First-principles data

| Formula | Space group | Case | Functional | Remark | Result |
|---|---|---|---|---|---|
| trigonal HfSeTe | P3m1 | two-dimensional crystal, number of layers: 4 | LDA (VWN) | - | density of states N(E) averaged over approximately E$_{F}$ ± 0.2 eV 0.238 states/eV per atom |
| orthorhombic AgCo$_{3}$(100) surface | Pmmn | film 6.2 angstroms in thickness | DFT (PBEsol) | - | density of states N(E) averaged over approximately E$_{F}$ ± 0.2 eV 0.987 states/eV per atom; spin polarization P close to the Fermi level -70.97 %; largest single-site spin moment (m$_{max}$) 1.852 μ_B |
| cubic Sn$_{3}$Y(111) surface | Pm-3m | film 8.0 angstroms in thickness | RPBE | doubtful | density of states N(E) averaged over approximately E$_{F}$ ± 0.2 eV 0.351 states/eV per atom |
| orthorhombic CHfN$_{2}$Ti$_{2}$ | Immm | - | DFT (PBEsol) | - | density of states N(E) averaged over approximately E$_{F}$ ± 0.2 eV 0.327 states/eV per atom |
| TiW | Cmmm | (010) surface, 9.1 Å film | PBE+rVV10L | - | density of states N(E) averaged over approximately E$_{F}$ ± 0.2 eV 1.485 states/eV per atom |
| cubic nickel(111) surface | Fm-3m | film 4.0 angstroms in thickness | revPBE | - | density of states N(E) averaged over approximately E$_{F}$ ± 0.2 eV 1.703 states/eV per atom; spin polarization P close to the Fermi level -79.83 %; largest single-site spin moment (m$_{max}$) 0.756 μ_B |
| cubic disilicon carbide(001) surface | Fd-3m | film 6.1 angstroms in thickness | DFT (r2SCAN) | - | density of states N(E) averaged over approximately E$_{F}$ ± 0.2 eV 0.337 states/eV per atom |
| AlCZr$_{2}$ MAX phase(10-10) surface | P6$_{3}$/mmc | film 14.2 angstroms in thickness | DFT (r2SCAN) | - | density of states N(E) averaged over approximately E$_{F}$ ± 0.2 eV 0.468 states/eV per atom |
| TaSiAs | P4/nmm | (100) surface, 5.2 Å film | DFT-LDA | - | density of states N(E) averaged over approximately E$_{F}$ ± 0.2 eV 0.886 states/eV per atom |
| L21 AlCo$_{2}$Fe(110) surface | - | film 6.0 angstroms in thickness | DFT (PBEsol) | - | density of states N(E) averaged over approximately E$_{F}$ ± 0.2 eV 0.823 states/eV per atom; spin polarization P close to the Fermi level -43.24 %; largest single-site spin moment (m$_{max}$) 2.694 μ_B |
| cubic NiSiTa(110) surface | F-43m | film 9.9 angstroms in thickness | DFT (PBEsol) | - | density of states N(E) averaged over approximately E$_{F}$ ± 0.2 eV 0.380 states/eV per atom |
| rhombohedral Ba$_{2}$P(10-11) surface | R-3m | film 15.6 angstroms in thickness | MS2 | - | density of states N(E) averaged over approximately E$_{F}$ ± 0.2 eV 0.493 states/eV per atom |
| HfTi2N3 | Immm | (001) surface, 18.5 Å film | RPBE | - | density of states N(E) averaged over approximately E$_{F}$ ± 0.2 eV 0.417 states/eV per atom |
| ZrTiGe2Si2 | C2 | (100) surface, 4.4 Å film | DFT (PBEsol) | - | density of states N(E) averaged over approximately E$_{F}$ ± 0.2 eV 0.597 states/eV per atom |
| orthorhombic titanium monosilicide(010) surface | Cmmm | film 10.3 angstroms in thickness | LDA (VWN) | - | density of states N(E) averaged over approximately E$_{F}$ ± 0.2 eV 0.747 states/eV per atom |
| copper | - | (001)-oriented slab, ≈11-Å-thick layer | DFT (PBE) | - | density of states N(E) averaged over approximately E$_{F}$ ± 0.2 eV 0.333 states/eV per atom |
| CoPtGeSi | Pmc21 | (010) surface, 18.1 Å film | DFT (r2SCAN) | - | density of states N(E) averaged over approximately E$_{F}$ ± 0.2 eV 0.289 states/eV per atom |
| As$_{2}$BaCu$_{2}$ | - | (101)-oriented slab, approximately 8 Å thick, indexed in the ordered unit cell, with Sb on the outermost As sites | DFT (PBEsol) | - | density of states N(E) averaged over approximately E$_{F}$ ± 0.2 eV 0.471 states/eV per atom |
| monoclinic GeNiPtSi(010) surface | P2$_{1}$/m | film 5.4 angstroms in thickness | DFT (PBE) | - | density of states N(E) averaged over approximately E$_{F}$ ± 0.2 eV 0.579 states/eV per atom |
| monoclinic Ni$_{5}$Pd(100) surface | C2/m | film 11.3 angstroms in thickness | DFT (PBEsol) | - | density of states N(E) averaged over approximately E$_{F}$ ± 0.2 eV 1.755 states/eV per atom; spin polarization P close to the Fermi level -79.00 %; largest single-site spin moment (m$_{max}$) 0.801 μ_B |
| Cu2Al3 | - | (010) film, about 9 Å thick ({331} on the underlying cubic axes), with Sn for the outermost Al | DFT (PBEsol) | - | density of states N(E) averaged over approximately E$_{F}$ ± 0.2 eV 0.362 states/eV per atom |
| orthorhombic zirconium cobalt hydride | Cmcm | - | DFT (PBE) | - | density of states N(E) averaged over approximately E$_{F}$ ± 0.2 eV 0.492 states/eV per atom |
| monoclinic AuCu$_{3}$Sn$_{4}$(010) surface | C2/m | film 10.5 angstroms in thickness | WC | - | density of states N(E) averaged over approximately E$_{F}$ ± 0.2 eV 0.355 states/eV per atom |
| LiAuSn | P63/mmc | (10-10) surface, 16.4 Å film | DFT (PBE) | - | density of states N(E) averaged over approximately E$_{F}$ ± 0.2 eV 0.308 states/eV per atom |
| orthorhombic CoFeNi(100) surface | Imm2 | film 3.7 angstroms in thickness | DFT (PBE) | - | density of states N(E) averaged over approximately E$_{F}$ ± 0.2 eV 1.340 states/eV per atom; spin polarization P close to the Fermi level -69.74 %; largest single-site spin moment (m$_{max}$) 2.919 μ_B |
| HfZrN2 | P4/mmm | - | DFT (PBEsol) | - | density of states N(E) averaged over approximately E$_{F}$ ± 0.2 eV 0.309 states/eV per atom; average v$_{F}$ 10.25 10⁵ m/s |
| monoclinic Fe$_{6}$Mn | C2/m | - | DFT (r2SCAN) | - | density of states N(E) averaged over approximately E$_{F}$ ± 0.2 eV 0.631 states/eV per atom; spin polarization P close to the Fermi level 15.15 %; largest single-site spin moment (m$_{max}$) 2.531 μ_B |
| rhodium germanide | - | (100)-oriented slab, ca. 9 Å thick, outermost germanium exchanged for arsenic | DFT (PBEsol) | - | density of states N(E) averaged over approximately E$_{F}$ ± 0.2 eV 0.620 states/eV per atom |
| tetragonal Al$_{4}$CuRu(101) surface | P4/mmm | film 13.4 angstroms in thickness | DFT (r2SCAN) | doubtful | density of states N(E) averaged over approximately E$_{F}$ ± 0.2 eV 0.400 states/eV per atom |
| tantalum monoboride | - | (001)-oriented slab, ca. 8 Å thick, outermost tantalum exchanged for niobium | DFT (PBEsol) | doubtful | density of states N(E) averaged over approximately E$_{F}$ ± 0.2 eV 0.279 states/eV per atom |
| orthorhombic Ta$_{4}$V(010) surface | Fmmm | film 9.2 angstroms in thickness | DFT (PBE) | - | density of states N(E) averaged over approximately E$_{F}$ ± 0.2 eV 1.319 states/eV per atom |
| tetragonal AuS$_{2}$Sb | P4mm | two-dimensional crystal, number of layers: 2 | PBE+D3(BJ) | - | density of states N(E) averaged over approximately E$_{F}$ ± 0.2 eV 0.284 states/eV per atom |